Simulation summary

- TiO₂(B), (110) surface, 10.6 Å film: PBEsol+U (remark: doubtful: it includes the strain energy of another functional's geometry) specific surface energy 0.78 J m⁻²; vs experiment: TiO2 (rutile, P42/mnm): mean surface energy 2.2 J/m² (surface enthalpy)
- Co₂PtCu (110) (Pmmm), 8.4 Å film: DFT (PBEsol) specific surface energy 1.98 J m⁻²
- NiCuAl (Cm), (010) surface, 8.2 Å film: DFT (PBE) specific surface energy 1.67 J m⁻²
- Ti₃Pt₃Ge₂Si (11-20) (P3m1), 4.2 Å film: DFT (PBE) specific surface energy 1.78 J m⁻²
- LiInAsCl (11-20) (R3m), 8.4 Å film: revPBE specific surface energy 0.33 J m⁻²
- α-Fe (001), 21.2 Å film: MEAM (force field) specific surface energy 2.51 J m⁻²; vs experiment: Fe (δ, Im-3m): mean surface energy 2.08 J/m² (at the melting point)
- IrCu2Al3 (Cmmm), (100) surface, 8.4 Å film: PET-MAD-S 1.6 (machine-learned potential) specific surface energy 1.34 J m⁻²
- ordered Ta₀.₂Nb₀.₈N (001) (I4/m), 4.3 Å film: DFT (PBEsol) specific surface energy 1.34 J m⁻²
- CaMg₂Bi₂ (0001) (P-3m1), 7.6 Å film: DFT (PBEsol) specific surface energy 0.56 J m⁻²
- BaCaGa₄P₄ (11-20) (P-3m1), 3.9 Å film: DFT (r2SCAN) (remark: doubtful: it includes the strain energy of another functional's geometry) specific surface energy 0.57 J m⁻²
- Mn₃Fe₄ (0001) (R-3m), 11.2 Å film: optB86b-vdW (remark: doubtful: it includes the strain energy of another functional's geometry) specific surface energy 3.18 J m⁻²
- BiTaTe4 (Pmn21), (100) surface, 7.8 Å film: PW91 (remark: doubtful: it includes the strain energy of another functional's geometry) specific surface energy 0.16 J m⁻²
- ordered Zr₀.₅Ti₀.₅Si (100) (P2₁/m), 5.1 Å film: DFT (PBEsol) specific surface energy 2.02 J m⁻²
- In2PAs (P3m1), (11-20) surface, 8.4 Å film: optB88-vdW specific surface energy 0.59 J m⁻²
- Si₂CGe (010) (Cm), 8.6 Å film: DFT-LDA (remark: doubtful: it includes the strain energy of another functional's geometry) specific surface energy 1.28 J m⁻²
- BiSb3Te6 (Cm), (010) surface, 6.4 Å film: DFT (PBEsol) specific surface energy 0.41 J m⁻²